Calculated properties

Hf-doped Σ3 (112)[1-10] symmetric tilt grain boundary of fcc Cu, substituting for Cu on the boundary plane, one solute atom per 0.63 nm² | r2SCAN meta-GGA (remark: this method missed its lab check) | segregation energy relative to a substitutional site in bulk Cu (negative = favorable segregation) -0.21 eV